DFT results

When the band of the rock of CH3 bonded to C (mixed with the C-O stretch of O bonded to Al and C; the 2nd highest in wavenumber of 3 such; one mode per cell) at the reacting site after the step O-SiMe3* + AlMe2(OiPr) → O-AlMe(OiPr)* + SiMe4 (earlier: SiMe3(NMe2) binds at O-H and loses NMe2 as HNMe2) on α-cristobalite SiO2(101) with a single-silanol density of 4.9 nm⁻² (slab model with a cell area of 1.6 nm²) is calculated with rev-vdW-DF2 (remark: such values missed their lab check in r2SCAN+rVV10; the product may have lower forms), the harmonic wavenumber is 1107 cm-1.